DFT results

Q: What does r2SCAN+rVV10 give for an unsupported 2-cation-layer HfO2 (110) slab cleaved from the tetragonal P42/nmc phase (top and bottom surfaces each with 2 H2O added per 26 Å², Miller indices of the 3.6 × 3.6 × 5.2 Å cell) (remark: not checked against measurements)?
A: The average cation Bader charge in cation layer 1 from the surface (averaged over both surfaces) is 2.69 e.

Task: estimate the r2SCAN+rVV10 result for an unsupported 8-cation-layer ZrO2 (100) slab cleaved from the tetragonal P42/nmc phase (indexed using lattice parameters 3.6, 3.6 and 5.2 Å, applied biaxial strain of +3%, nothing adsorbed) (remark: not checked against measurements; the film left that phase as it relaxed, and what it became depends on the search).
Answer: average cation Bader charge in cation layer 1 from the surface (averaged over both surfaces) 2.61 e, average cation Bader charge in cation layer 2 from the surface (averaged over both surfaces) 2.64 e, average cation Bader charge in cation layer 3 from the surface (averaged over both surfaces) 2.66 e and average cation Bader charge in cation layer 4 from the surface (averaged over both surfaces) 2.66 e

Q: What does r2SCAN+rVV10 give for a free-standing (001) film of 8 cation layers cut from polar orthorhombic (Pca21) Hf0.5Zr0.5O2 (polar axis c, Hf and Zr in alternate planes, with 2 H2O taken up on each face and 1 × (H⁺ taken off on the positive face and H⁺ added on the negative face) per 26 Å² cell) (remark: not checked against measurements)?
A: The average Bader charge per cation in cation layer 1 from the P+ surface is 2.68 e, the average Bader charge per cation in cation layer 2 from the P+ surface is 2.67 e, the average Bader charge per cation in cation layer 3 from the P+ surface is 2.67 e, the average Bader charge per cation in cation layer 4 from the P+ surface is 2.67 e, the average Bader charge per cation in cation layer 5 from the P+ surface is 2.67 e and the average Bader charge per cation in cation layer 6 from the P+ surface is 2.67 e.